Relaxed structures from a DFT study of Ge on Sb's site at the Ga core of the 90° Shockley partial in GaSb (F-43m)

They can include metastable forms and reference structures, such as a clean host or a free molecule. Learned potentials proposed many of the starting structures, and made any amorphous part.

The defect in the dipole's cell (Ga288GeSb287, charge +1), relaxed in r2SCAN:
576
Lattice="21.2393 -21.3152 0.0118 23.7565 21.3152 -0.032 0 0 17.3492" pbc="T T T"
Sb 24.487 -14.663 0.004
Sb 16.972 -14.636 0.008
Ga 19.482 -13.749 0.011
Ga 26.95 -13.719 0.003
Sb 11.88 -11.092 0.018
Sb 19.442 -11.087 0.008
Sb 26.914 -11.077 0.002
Ga 21.952 -10.208 0.005
Sb 29.425 -7.57 -0.004
Sb 21.982 -7.547 0.006
Ga 24.489 -6.658 0.003
Ga 31.916 -6.707 0.016
Ga 9.305 -6.598 0.008
Ga 16.98 -6.645 -0.002
Sb 31.964 -4.055 0.016
Sb 24.607 -3.996 0.002
Ga 4.161 -3.092 0.008
Ga 19.649 -3.108 -0.001
Ga 27.118 -3.1 -0.006
Sb 20 -0.46 -0.003
Ga 1.272 0.453 0.01
Sb 22.853 3.105 -0.004
Sb 38.352 3.062 0.002
Sb 15.511 3.221 0.003
Ga 17.989 4.05 0.001
Ga 25.378 4.012 -0.006
Ga 40.848 4.02 -0.014
Sb 33.097 6.606 0.021
Sb 18.064 6.684 0.006
Sb 25.501 6.671 -0.003
Ga 35.627 7.527 -0.008
Ga 20.549 7.564 -0.003
Ga 28.023 7.552 0
Sb 13.118 10.171 -0.015
Sb 20.576 10.213 0.001
Sb 28.066 10.219 -0.003
Ga 15.604 11.038 0.026
Ga 23.064 11.112 -0.008
Ga 30.583 11.105 0.008
Sb 23.029 13.771 -0.012
Sb 30.559 13.779 -0.009
Ga 18.053 14.57 -0.016
Ga 25.524 14.665 -0.015
Sb 25.416 17.326 -0.02
Ga 20.404 18.181 -0.019
Sb 3.829 -0.433 0.05
Ga 33.073 3.912 0.067
Sb 15.58 13.676 0.067
Ga 34.464 -3.263 0.187
Ga 14.917 0.66 0.325
Sb 34.987 -0.683 0.695
Ga 12.622 0.645 1.354
Sb 37.628 -0.659 1.915
Sb 13.227 -3.864 2.005
Sb 11.869 3.144 2.032
Sb 30.623 -11.107 2.147
Ga 13.172 -6.552 2.095
Ga 15.852 -3.05 2.142
Sb 31.102 -0.501 2.12
Sb 23.723 -0.444 2.148
Ga 26.275 0.459 2.091
Ga 42.528 0.473 2.127
Ga 7.031 4.047 2.11
Ga 14.283 4.137 2.136
Ga 9.412 7.578 2.102
Sb 21.655 17.293 2.148
Ga 24.126 18.197 2.144
Sb 23.798 20.857 2.137
Sb 18.391 -18.193 2.173
Ga 20.884 -17.294 2.176
Sb 20.751 -14.641 2.174
Sb 28.181 -14.628 2.152
Ga 15.656 -13.793 2.177
Ga 23.245 -13.76 2.169
Sb 15.649 -11.104 2.169
Sb 23.198 -11.103 2.169
Ga 33.123 -10.293 2.161
Ga 10.621 -10.155 2.189
Ga 18.174 -10.208 2.178
Ga 25.686 -10.204 2.173
Sb 33.111 -7.666 2.165
Sb 25.711 -7.552 2.171
Sb 10.631 -7.456 2.172
Sb 18.21 -7.534 2.184
Ga 20.738 -6.659 2.176
Ga 28.206 -6.678 2.162
Sb 5.459 -3.962 2.189
Sb 20.861 -3.995 2.182
Sb 28.3 -4.021 2.163
Ga 38.003 -3.275 2.166
Ga 30.794 -3.16 2.187
Ga 23.388 -3.095 2.167
Ga 7.973 -3.02 2.219
Sb 16.393 -0.43 2.234
Ga 5.077 0.444 2.242
Ga 18.889 0.448 2.196
Sb 4.592 3.092 2.171
Sb 19.146 3.103 2.172
Sb 26.635 3.107 2.15
Ga 36.935 3.861 2.164
Ga 21.643 4.001 2.168
Ga 29.206 3.969 2.158
Sb 29.295 6.645 2.161
Sb 36.884 6.571 2.153
Sb 14.346 6.748 2.171
Sb 21.762 6.657 2.166
Ga 31.84 7.508 2.202
Ga 16.844 7.555 2.175
Ga 24.261 7.563 2.165
Sb 16.852 10.189 2.189
Sb 24.305 10.224 2.164
Sb 31.868 10.205 2.175
Ga 19.33 11.085 2.17
Ga 26.811 11.118 2.163
Sb 19.292 13.733 2.168
Sb 26.79 13.783 2.158
Ga 21.768 14.638 2.158
Ga 29.3 14.687 2.164
Ga 35.586 -6.819 2.275
Sb 34.288 3.009 2.289
Sb 35.559 -4.187 2.375
Sb 7.669 -0.357 2.399
Ga 33.547 0.443 2.611
Sb 12.673 -0.387 3.884
Ga 12.071 -2.984 4.226
Sb 41.237 -0.463 4.236
Ga 29.869 0.446 4.24
Ga 38.66 0.454 4.195
Ga 10.668 4.099 4.229
Sb 22.125 -18.204 4.347
Ga 24.602 -17.305 4.347
Sb 24.476 -14.657 4.342
Sb 16.97 -14.649 4.34
Ga 19.481 -13.76 4.341
Ga 26.955 -13.772 4.336
Sb 19.445 -11.099 4.341
Sb 26.902 -11.125 4.336
Ga 29.385 -10.26 4.322
Ga 14.393 -10.159 4.328
Ga 21.953 -10.217 4.338
Sb 21.986 -7.557 4.338
Sb 29.379 -7.626 4.33
Sb 14.41 -7.466 4.302
Ga 31.879 -6.855 4.334
Ga 24.488 -6.658 4.337
Sb 31.879 -4.237 4.331
Sb 24.605 -4.001 4.332
Ga 4.119 -3.121 4.347
Ga 19.618 -3.087 4.347
Ga 27.11 -3.111 4.328
Sb 3.751 -0.463 4.347
Sb 27.379 -0.455 4.301
Ga 1.246 0.459 4.323
Sb 15.435 3.1 4.281
Sb 22.866 3.105 4.332
Sb 38.321 3.097 4.316
Sb 8.196 3.224 4.32
Ga 17.922 3.983 4.335
Ga 25.393 4.006 4.322
Ga 40.846 4.006 4.303
Sb 18.034 6.637 4.342
Sb 10.651 6.729 4.258
Sb 25.514 6.671 4.327
Ga 20.523 7.531 4.333
Ga 35.628 7.51 4.332
Ga 13.126 7.593 4.338
Ga 28.037 7.563 4.325
Sb 13.116 10.216 4.342
Sb 20.56 10.184 4.333
Sb 28.088 10.237 4.326
Ga 23.047 11.093 4.333
Ga 30.611 11.145 4.335
Sb 23.012 13.75 4.328
Sb 30.621 13.834 4.325
Ga 18.054 14.594 4.346
Ga 25.504 14.642 4.324
Sb 25.386 17.299 4.316
Ga 20.411 18.199 4.312
Sb 11.88 -11.104 4.35
Ga 16.956 -6.61 4.351
Ga 9.389 -6.499 4.355
Sb 39.217 -4.073 4.36
Sb 17.045 -3.937 4.361
Sb 9.409 -3.789 4.356
Sb 19.98 -0.44 4.415
Ga 15.155 0.43 4.392
Ga 22.532 0.454 4.354
Sb 30.434 3.063 4.355
Sb 33.091 6.596 4.403
Ga 15.618 11.028 4.367
Sb 15.602 13.656 4.406
Ga 34.289 -3.291 4.541
Ga 33.056 3.899 4.463
Ga 8.779 0.657 4.671
Sb 33.8 -0.697 5.066
Ga 11.06 0.644 5.686
Sb 31.147 -0.673 6.26
Sb 37.672 -0.505 6.43
Ga 42.492 0.458 6.415
Sb 11.819 3.129 6.376
Ga 9.423 7.569 6.445
Sb 18.36 -18.204 6.511
Ga 20.858 -17.306 6.515
Sb 20.737 -14.65 6.515
Sb 28.182 -14.616 6.522
Ga 23.233 -13.769 6.514
Ga 15.704 -13.741 6.509
Sb 15.673 -11.07 6.494
Sb 23.187 -11.112 6.512
Sb 30.628 -11.109 6.489
Ga 33.116 -10.258 6.522
Ga 10.623 -10.168 6.52
Ga 18.194 -10.196 6.507
Ga 25.677 -10.224 6.503
Sb 25.694 -7.573 6.506
Sb 33.108 -7.631 6.53
Sb 10.634 -7.473 6.519
Sb 18.227 -7.533 6.503
Ga 20.751 -6.658 6.506
Ga 28.188 -6.717 6.502
Ga 13.169 -6.556 6.492
Sb 28.251 -4.072 6.504
Sb 5.429 -4.003 6.507
Sb 20.875 -3.999 6.502
Sb 13.216 -3.864 6.479
Ga 30.74 -3.275 6.48
Ga 37.962 -3.171 6.508
Ga 7.926 -3.05 6.504
Ga 23.4 -3.1 6.504
Sb 23.742 -0.451 6.515
Ga 4.854 0.452 6.546
Ga 26.252 0.477 6.492
Sb 4.59 3.113 6.507
Sb 19.124 3.09 6.507
Sb 26.615 3.12 6.501
Ga 14.303 4 6.467
Ga 21.635 3.987 6.497
Ga 29.167 4.005 6.494
Ga 37.042 3.991 6.524
Ga 7.038 4.064 6.517
Sb 14.327 6.649 6.487
Sb 21.755 6.648 6.502
Sb 29.279 6.669 6.503
Sb 36.95 6.659 6.5
Ga 16.814 7.522 6.512
Ga 24.259 7.546 6.496
Ga 31.816 7.545 6.539
Sb 16.841 10.163 6.533
Sb 24.3 10.208 6.498
Sb 31.859 10.226 6.513
Ga 19.325 11.056 6.503
Ga 26.806 11.097 6.496
Sb 19.298 13.702 6.499
Sb 26.776 13.76 6.491
Ga 21.763 14.641 6.495
Ga 29.284 14.652 6.488
Sb 21.655 17.301 6.486
Ga 24.128 18.204 6.485
Sb 23.797 20.866 6.459
Ga 35.596 -6.806 6.579
Sb 35.566 -4.175 6.648
Ga 15.809 -3.013 6.553
Sb 7.333 -0.434 6.607
Ga 18.675 0.449 6.58
Sb 34.521 3.062 6.633
Sb 16.075 -0.354 6.733
Ga 35.243 0.489 6.942
Sb 11.054 -0.416 8.199
Ga 30.133 0.45 8.542
Sb 14.442 -7.512 8.641
Ga 11.716 -3.009 8.552
Sb 27.546 -0.458 8.593
Sb 41.393 -0.467 8.626
Ga 38.907 0.436 8.552
Sb 30.471 3.092 8.634
Ga 10.681 4.079 8.558
Sb 10.642 6.708 8.614
Sb 22.12 -18.207 8.684
Ga 24.598 -17.311 8.687
Sb 24.484 -14.655 8.682
Sb 16.972 -14.637 8.684
Ga 19.482 -13.749 8.686
Ga 26.952 -13.724 8.679
Sb 11.88 -11.093 8.695
Sb 19.442 -11.087 8.683
Sb 26.916 -11.081 8.676
Ga 14.403 -10.191 8.668
Ga 21.951 -10.207 8.681
Ga 29.41 -10.218 8.66
Sb 29.426 -7.571 8.672
Sb 21.982 -7.547 8.681
Ga 24.489 -6.657 8.677
Ga 31.916 -6.707 8.691
Ga 9.306 -6.621 8.688
Ga 16.981 -6.646 8.675
Sb 31.965 -4.055 8.691
Sb 39.207 -4.103 8.653
Sb 9.213 -3.955 8.691
Sb 17.099 -3.984 8.672
Sb 24.607 -3.996 8.677
Ga 4.15 -3.107 8.69
Ga 19.65 -3.109 8.677
Ga 27.118 -3.1 8.669
Sb 19.998 -0.461 8.681
Ga 1.229 0.45 8.7
Ga 22.513 0.457 8.661
Sb 8.259 3.107 8.659
Sb 22.853 3.104 8.671
Sb 38.351 3.062 8.678
Sb 15.517 3.227 8.676
Ga 33.073 3.911 8.742
Ga 25.377 4.011 8.669
Ga 40.847 4.019 8.663
Ga 17.994 4.053 8.674
Sb 33.097 6.606 8.696
Sb 18.065 6.686 8.68
Sb 25.499 6.669 8.672
Ga 13.129 7.547 8.651
Ga 28.021 7.549 8.675
Ga 35.627 7.526 8.667
Ga 20.549 7.564 8.672
Sb 13.121 10.176 8.66
Sb 20.573 10.211 8.676
Sb 28.063 10.213 8.672
Ga 15.607 11.041 8.7
Ga 23.061 11.108 8.667
Ga 30.581 11.099 8.684
Sb 15.582 13.678 8.741
Sb 23.023 13.765 8.663
Sb 30.557 13.769 8.668
Ga 18.054 14.571 8.659
Ga 25.516 14.656 8.661
Sb 25.408 17.314 8.653
Ga 20.403 18.182 8.656
Sb 3.768 -0.451 8.759
Ga 8.586 0.432 8.751
Ga 34.465 -3.263 8.862
Ga 14.95 0.665 9.003
Sb 34.988 -0.683 9.369
Ga 12.654 0.663 9.991
Sb 37.628 -0.66 10.591
Sb 13.22 -3.852 10.687
Sb 11.877 3.148 10.697
Sb 28.183 -14.632 10.831
Ga 23.244 -13.76 10.849
Sb 15.65 -11.105 10.845
Sb 23.199 -11.103 10.846
Sb 30.625 -11.112 10.825
Ga 33.124 -10.295 10.836
Ga 25.687 -10.205 10.847
Sb 33.111 -7.668 10.84
Sb 25.712 -7.553 10.844
Ga 28.206 -6.678 10.837
Ga 13.169 -6.545 10.771
Sb 28.3 -4.021 10.838
Ga 38.003 -3.276 10.842
Ga 23.389 -3.095 10.843
Ga 15.848 -3.049 10.82
Sb 31.102 -0.501 10.794
Sb 23.723 -0.444 10.825
Ga 26.275 0.46 10.766
Ga 42.525 0.472 10.815
Sb 4.595 3.09 10.842
Sb 19.147 3.103 10.847
Sb 26.635 3.107 10.825
Ga 36.935 3.861 10.84
Ga 7.035 4.043 10.808
Ga 21.644 4.001 10.843
Ga 29.206 3.969 10.833
Ga 14.291 4.139 10.811
Sb 29.295 6.645 10.836
Sb 36.884 6.57 10.829
Sb 21.762 6.657 10.842
Sb 14.347 6.75 10.846
Ga 9.414 7.572 10.783
Ga 24.26 7.562 10.84
Sb 24.304 10.223 10.839
Ga 19.33 11.085 10.846
Ga 26.81 11.117 10.838
Sb 19.291 13.733 10.843
Sb 26.789 13.781 10.833
Ga 21.767 14.637 10.834
Ga 29.298 14.683 10.839
Sb 21.654 17.291 10.823
Ga 24.126 18.196 10.821
Sb 23.793 20.856 10.837
Sb 18.39 -18.193 10.852
Ga 20.882 -17.293 10.855
Sb 20.75 -14.642 10.85
Ga 15.656 -13.793 10.853
Ga 10.622 -10.156 10.867
Ga 18.174 -10.208 10.854
Sb 10.632 -7.457 10.857
Sb 18.21 -7.535 10.86
Ga 35.586 -6.82 10.95
Ga 20.738 -6.66 10.852
Sb 5.455 -3.967 10.868
Sb 20.862 -3.995 10.859
Ga 30.795 -3.16 10.862
Ga 7.967 -3.027 10.903
Sb 16.387 -0.43 10.928
Ga 5.074 0.442 10.912
Ga 18.884 0.45 10.881
Ga 31.84 7.508 10.878
Ga 16.845 7.555 10.851
Sb 16.851 10.189 10.864
Sb 31.868 10.205 10.852
Sb 35.558 -4.188 11.05
Sb 34.288 3.009 10.964
Sb 7.666 -0.367 11.092
Ga 33.548 0.443 11.284
Sb 12.61 -0.359 12.541
Ga 12.034 -2.971 12.897
Sb 41.232 -0.465 12.917
Ga 29.87 0.446 12.914
Ga 38.656 0.453 12.873
Ga 10.671 4.063 12.912
Sb 10.645 6.702 12.937
Sb 22.132 -18.205 13.022
Ga 24.617 -17.316 13.03
Sb 24.479 -14.665 13.018
Sb 16.969 -14.65 13.015
Ga 19.481 -13.761 13.016
Ga 26.955 -13.77 13.012
Sb 11.881 -11.103 13.027
Sb 19.445 -11.1 13.015
Sb 26.902 -11.124 13.01
Ga 29.385 -10.261 12.997
Ga 14.392 -10.157 13.003
Ga 21.954 -10.218 13.014
Sb 21.987 -7.558 13.013
Sb 29.379 -7.627 13.005
Sb 14.408 -7.462 12.977
Ga 31.879 -6.855 13.009
Ga 24.488 -6.658 13.01
Ga 16.955 -6.609 13.026
Ga 9.386 -6.483 13.033
Sb 31.879 -4.237 13.005
Sb 39.216 -4.075 13.036
Sb 24.606 -4.001 13.006
Sb 17.043 -3.937 13.037
Ga 4.127 -3.11 13.03
Ga 19.616 -3.087 13.023
Ga 27.111 -3.11 13.002
Sb 27.381 -0.455 12.976
Ga 1.28 0.462 13.01
Ga 22.533 0.454 13.032
Sb 15.437 3.103 12.958
Sb 22.867 3.106 13.007
Sb 30.434 3.063 13.03
Sb 38.321 3.097 12.992
Sb 8.192 3.178 13.006
Ga 17.925 3.984 13.01
Ga 25.393 4.007 12.997
Ga 40.845 4.006 12.98
Sb 18.035 6.638 13.019
Sb 25.515 6.673 13.002
Ga 20.525 7.533 13.009
Ga 35.628 7.511 13.008
Ga 13.119 7.581 13.015
Ga 28.038 7.565 13
Sb 13.11 10.207 13.017
Sb 20.562 10.186 13.009
Sb 28.089 10.24 13.001
Ga 15.614 11.022 13.042
Ga 23.049 11.096 13.008
Ga 30.612 11.15 13.01
Sb 23.016 13.754 13.004
Sb 30.622 13.84 13.001
Ga 18.052 14.591 13.021
Ga 25.509 14.648 13
Sb 25.393 17.306 12.99
Ga 20.41 18.198 12.987
Sb 9.386 -3.772 13.055
Sb 3.798 -0.45 13.051
Sb 19.981 -0.439 13.095
Ga 15.111 0.437 13.069
Ga 33.056 3.899 13.139
Sb 33.091 6.596 13.079
Sb 15.599 13.651 13.081
Ga 34.288 -3.292 13.216
Ga 8.643 0.589 13.443
Sb 33.8 -0.698 13.74
Ga 11 0.617 14.406
Sb 31.147 -0.673 14.935
Sb 13.205 -3.852 15.145
Sb 37.666 -0.506 15.104
Ga 42.5 0.458 15.09
Sb 11.827 3.103 15.063
Ga 14.302 4 15.143
Ga 9.425 7.564 15.122
Sb 23.811 20.87 15.134
Sb 18.364 -18.204 15.185
Ga 20.864 -17.307 15.188
Sb 20.738 -14.651 15.19
Sb 28.18 -14.612 15.197
Ga 23.236 -13.772 15.188
Ga 15.703 -13.741 15.183
Sb 15.673 -11.07 15.167
Sb 23.187 -11.115 15.186
Sb 30.628 -11.112 15.163
Ga 33.115 -10.26 15.197
Ga 10.623 -10.163 15.195
Ga 18.194 -10.197 15.181
Ga 25.676 -10.222 15.177
Sb 25.694 -7.572 15.181
Sb 33.107 -7.632 15.205
Sb 10.632 -7.466 15.194
Sb 18.228 -7.534 15.177
Ga 20.751 -6.659 15.18
Ga 28.188 -6.716 15.176
Ga 13.165 -6.547 15.163
Sb 28.251 -4.072 15.178
Sb 5.458 -3.961 15.184
Sb 20.875 -4 15.176
Ga 30.74 -3.275 15.154
Ga 37.961 -3.172 15.183
Ga 23.401 -3.101 15.177
Ga 15.801 -3.01 15.225
Ga 7.925 -2.865 15.184
Sb 23.746 -0.452 15.188
Ga 5.069 0.42 15.205
Ga 26.255 0.477 15.167
Sb 4.608 3.075 15.176
Sb 19.124 3.092 15.182
Sb 26.616 3.121 15.176
Ga 21.635 3.989 15.172
Ga 29.167 4.006 15.169
Ga 37.041 3.991 15.199
Ga 7.046 4.071 15.196
Sb 14.326 6.648 15.164
Sb 21.759 6.652 15.177
Sb 29.28 6.671 15.178
Sb 36.95 6.659 15.175
Ga 16.814 7.522 15.187
Ga 31.817 7.547 15.214
Ga 24.263 7.552 15.171
Sb 16.841 10.164 15.208
Sb 24.307 10.216 15.173
Sb 31.86 10.23 15.187
Ga 19.325 11.057 15.178
Ga 26.814 11.11 15.17
Sb 19.3 13.704 15.174
Sb 26.791 13.778 15.165
Ga 21.766 14.645 15.169
Ga 29.299 14.686 15.163
Sb 21.659 17.304 15.16
Ga 24.134 18.208 15.159
Ga 35.595 -6.808 15.254
Sb 35.566 -4.176 15.323
Ge 7.379 -0.438 15.303
Ga 18.664 0.451 15.252
Sb 34.521 3.062 15.308
Sb 16.055 -0.349 15.404
Ga 35.239 0.489 15.618
Sb 10.999 -0.432 16.932
Ga 11.715 -3.011 17.229
Ga 30.134 0.45 17.217
Ga 38.905 0.436 17.223
Ga 10.674 4.058 17.235
Ga 24.615 -17.323 17.348
Ga 14.403 -10.19 17.34
Ga 29.409 -10.217 17.332
Sb 14.441 -7.511 17.31
Sb 39.207 -4.104 17.327
Sb 17.098 -3.983 17.341
Sb 9.196 -3.929 17.336
Sb 27.548 -0.458 17.268
Sb 41.39 -0.468 17.295
Ga 8.465 0.368 17.335
Ga 22.515 0.458 17.331
Sb 8.248 3.078 17.326
Sb 30.472 3.092 17.309
Sb 10.634 6.691 17.289
Ga 13.122 7.541 17.327
Sb 22.128 -18.208 17.355
